Calculated properties

We ran DFT-r2SCAN on AuRuScZn (space group Pmmm) and found that its formation energy is -0.51 eV/atom. When PdRu₃Y₂ (space group R3̄m) is calculated with DFT-r2SCAN, the formation energy is -0.43 eV/atom. When Ce₂Cs₂PuS₆ (space group C2/m) is calculated with r2SCAN+rVV10, the formation energy is -2.05 eV/atom. We ran DFT-r2SCAN on Ba2TbRuO6 (space group Fm-3m) and found that its formation energy is -2.75 eV/atom. We ran r2SCAN+rVV10 on C₅H₁₁Cl₂O₃V (space group P1̄) and found that its formation energy is -0.64 eV/atom. When CoNiIr (space group C2/m) is calculated with DFT-r2SCAN, the formation energy is 0.04 eV/atom. We ran DFT-r2SCAN on Al₃Ga₃Zr₂ (space group Pmmm) and found that its formation energy is -0.49 eV/atom. We ran r2SCAN+rVV10 on LaO₄Rb₅ (space group Pmmn) and found that its formation energy is -1.80 eV/atom. We ran DFT-r2SCAN on AsBa₂Pt₆Si (space group R3̄m) and found that its formation energy is -0.82 eV/atom. We ran r2SCAN+rVV10 on BiCoLa₃ (space group Pm) and found that its formation energy is -0.54 eV/atom. When Cl₆Na₃Yb (space group R3) is calculated with r2SCAN+rVV10, the formation energy is -2.25 eV/atom. When GdTl3 (space group Pm-3m) is calculated with DFT-r2SCAN, the formation energy is -0.30 eV/atom. In the lab, GdTl3 (Pm-3m) shows a formation enthalpy of -35.22 kcal/mol (AuCu3 type, 298 K, DTA). We ran DFT-r2SCAN on Au₂SrZn₄ (space group P4₂/mnm) and found that its formation energy is -0.43 eV/atom. We ran r2SCAN+rVV10 on AsLa₄STe₂ (space group P2/m) and found that its formation energy is -2.02 eV/atom. When AsSc₃ (space group Pnma) is calculated with DFT-r2SCAN, the formation energy is -0.82 eV/atom. We ran DFT-r2SCAN on Ca2CuAu2 (space group Immm) and found that its formation energy is -0.60 eV/atom. We ran r2SCAN+U on FMn₂O₃ (space group C2) and found that its formation energy is -2.07 eV/atom. When C6H16MgO8 (space group P21/c) is calculated with r2SCAN+rVV10, the formation energy is -0.90 eV/atom. When CaK₃O₉Pu₂ (space group P3̄m1) is calculated with DFT-r2SCAN, the formation energy is -2.55 eV/atom. When As₄Ba₃Ti (space group Pnma) is calculated with r2SCAN+rVV10, the formation energy is -1.25 eV/atom. We ran DFT-r2SCAN on BiK₂O₆U (space group P4/m) and found that its formation energy is -2.33 eV/atom. When O₁₂PtSr₄Ti₃ (space group P4/m) is calculated with DFT-r2SCAN, the formation energy is -3.03 eV/atom. We ran DFT-r2SCAN on half-Heusler yttrium platinum antimonide and found that its formation energy is -1.36 eV/atom. We ran DFT-r2SCAN on Chevrel-phase LuMo₆Se₈ and found that its formation energy is -0.80 eV/atom. When Cs₃ErSc₂Te₆ (space group C2/m) is calculated with r2SCAN+rVV10, the formation energy is -1.53 eV/atom. When Co₆Fe₅Ga (space group Immm) is calculated with DFT-r2SCAN, the formation energy is -0.23 eV/atom. We ran DFT-r2SCAN on BrCsF₂ (space group R3̄m) and found that its formation energy is -1.89 eV/atom. We ran DFT-r2SCAN on stishovite (SiO2) (space group P42/mnm) and found that its formation energy is -2.88 eV/atom. Experimentally, it has a formation enthalpy of -874.4 kJ/mol (stishovite, 298 K). When CdCl₉Cs₃Cu₂ (space group P3̄m1) is calculated with r2SCAN+rVV10, the formation energy is -1.58 eV/atom. When Fr₂Mg₃S₄ (space group Ibam) is calculated with r2SCAN+rVV10, the formation energy is -1.61 eV/atom. When Rb6Au2Br3Cl (space group C2/m) is calculated with r2SCAN+rVV10, the formation energy is -1.41 eV/atom. When Pt2NiSi (space group Fmmm) is calculated with DFT-r2SCAN, the formation energy is -0.51 eV/atom.